Simulation summary

With PBE, we obtain for a Cr<sub>3</sub>Si(110) slab in Fm-3m, #225 (6.0 Å thick film) (remark: doubtful) an electron work function of 4.50 eV. When Cr3Si (phase not stated) is measured, the work function is 3.23 eV (1400 K, thermionic emission).